{"compound": "bare TiN(100) surface", "system": "reaction MoCl5 → MoCl4* + Cl* at a full inhibitor layer of 1,3-diisopropylimidazol-2-ylidene (bound by IiPr → C9H15N2* + ½ H2; 1.7 per nm²), 1.78 nm² supercell, gas pressure 10 Pa", "method": "transition-state theory on optB88-vdW//r2SCAN+rVV10", "remark": "not checked against measurements; its electronic state is in doubt; no saddle was found; the products lie above the transition state; with estimated vibrations", "log10 of the forward rate per site in s⁻¹, ignoring the reverse reaction (400 °C)": 4.1}
{"compound": "methyl-functionalized amorphous SiO2 (model of SiOCH) with 2.8 Si-CH3/nm² and 1.4 OH/nm²", "system": "reaction C10H23Si* + H2 → C10H24Si + H* at a full inhibitor layer of (dimethylamino)dimethyl(octyl)silane (bound by SiMe2(nOct)(NMe2) + H* → SiC10H23* + C2H7N; 0.7 per nm²), 1.45 nm² supercell, gas pressure 10 Pa", "method": "transition-state theory on optB88-vdW//r2SCAN+rVV10", "remark": "r2SCAN+rVV10 missed its lab check on layers' densities and losses; one patch of a glass that a learned potential made; the slab may have a lower form", "Arrhenius activation energy of desorption of the gaseous product (250 °C) [eV]": 1.09, "log10 of the rate constant of desorption of the gaseous product in s⁻¹ (250 °C)": 8.0}
{"compound": "clean W(110) surface", "system": "reaction ZrCp(NMe2)3 → C11H22N3Zr* + H* (by C-H scission; ZrCp(NMe2)3 = (cyclopentadienyl)tris(dimethylamido)zirconium) at a full inhibitor layer of butanethiol (bound by BuSH → C4H9S* + ½ H2; 6.1 per nm²), 1.48 nm² supercell, gas pressure 10 Pa", "method": "transition-state theory on r2SCAN+rVV10", "remark": "not checked against measurements; from a constrained structure, not a true saddle; with estimated vibrations", "Arrhenius activation energy of the reaction from the adsorbed state (250 °C) [eV]": 7.07, "log10 of the prefactor of the reaction from the adsorbed state in s⁻¹ (250 °C)": 8.0, "log10 of the rate constant of the reaction from the adsorbed state in s⁻¹ (250 °C)": -60.2, "log10 of the reaction probability per collision (250 °C)": -75.5}
{"compound": "aminated monoclinic HfO2(001) surface with 3.8 NH2 and 3.8 OH groups per nm² (all in bridging sites)", "system": "reaction [C6H5N]H* + HfCl4 → [C6H5N]HfCl3* + HCl at a full inhibitor layer of aniline (bound by aniline + NH2* → C6H6N* + NH3; 3.8 per nm²), less one molecule per cell,, 1.06 nm² supercell", "method": "HSE06-D3(BJ)//r2SCAN+rVV10", "remark": "not checked against measurements; the slab has a lower form", "reaction energy (from the separated reactants to the separated products) [eV]": -0.65}
{"compound": "clean Ru(0001) surface", "system": "reaction C6H18NSi2* + H2 → SiMe3(NHSiMe3) + H* at a full inhibitor layer of hexamethyldisilazane (bound by SiMe3(NHSiMe3) → Si2C6H18N* + ½ H2; 1.9 per nm²), 1.57 nm² supercell", "method": "r2SCAN+rVV10", "Bader charge of the reacting C atom at the transition state [e]": -0.87}
{"compound": "clean Cu(111) surface", "system": "reaction C2H2N3* + H2 → triazole + H* at a full inhibitor layer of 1,2,4-triazole (bound by triazole → C2H2N3* + ½ H2; 5.4 per nm²), 1.48 nm² supercell", "method": "RPBE//r2SCAN+rVV10", "remark": "r2SCAN+rVV10 missed its lab check on layers' densities and losses; a higher saddle may lie on the way; a lower path may exist; an unconfirmed saddle", "transition-state energy (relative to the separated reactants) [eV]": 1.25, "largest barrier from a minimum on the path itself [eV]": 0.48}
{"compound": "(0001) facet of hexagonal La2O3 bearing 10.0 hydroxyl (OH) groups per square nanometer", "system": "reaction [C4H9S]* + HfCl4 → Cl* + [C4H9S]HfCl3 at a full inhibitor layer of butanethiol (bound by BuSH + OH* → C4H9S* + H2O; 5.8 per nm²), 1.20 nm² supercell", "method": "rev-vdW-DF2//r2SCAN+rVV10", "remark": "not checked against measurements; other bonds change too; the slab has a lower form; the surface has many forms, and lower ones may exist", "reaction energy (from the separated reactants to the adsorbed products) [eV]": 2.19, "reaction energy (from the separated reactants to the separated products) [eV]": 0.02}
{"compound": "amorphous MoO3 with 4.1 OH per nm² (a model of molybdenum's native oxide), carrying the product of O-H* + Ru(acac)3 → O-Ru(acac)2* + Hacac", "system": "H2 adsorbed, 1.46 nm² supercell", "method": "rev-vdW-DF2//r2SCAN+rVV10", "remark": "not checked against measurements; one patch of a glass that a learned potential made; the precursor's own reaction is doubtful", "molecular adsorption energy (negative if bound) [eV]": -0.08}